First-principles data

crystal; symmetry; theory; volume per atom [Å3/atom]
ZnAl2HfN4; I-42m, no. 121; GGA-PBEsol; 11.8